Simulation summary

Within DFT-PBEsol, trigonal SrIn2H2 (P-3m1) (remark: without LO-TO splitting) is found to have a highest phonon wavenumber at q = 0 (without LO–TO splitting) of 1201 cm⁻¹.
cubic ordered Ba0.25Sr0.75O (Pm-3m) (+1% (001) biaxial strain) was studied in DFT-r2SCAN, where its calculated band gap equals 2.9 eV.
LaPd2Ga (R-3m) was studied in MS2, where its E_f equals -0.8 eV/atom.
HfPt2 (Cmcm) was studied in DFT-r2SCAN, where its electron-phonon coupling parameter equals 0.574 and its average distance an electron travels between collisions at 300 K equals 5.230 nm.
Within DFT-r2SCAN, rhombohedral In2SiS (R-3m) is found to have an E_f of -0.1 eV/atom.
Within PBEsol+DMFT, half-Heusler TiPtGe (F-43m) (at 5 GPa) is found to have a largest persistent d-electron local moment in the paramagnet of 0.015 μB and a largest instantaneous d-electron local moment of 1.573 μB.
TiPtAuLi (I-4m2) was studied in DFT-PBEsol (remark: without LO-TO splitting), where its highest phonon wavenumber at q = 0 (without LO–TO splitting) equals 405 cm⁻¹.
WB4 (P63/mmc) was studied in SCAN, where its mean atomic volume equals 8 Å^3/atom.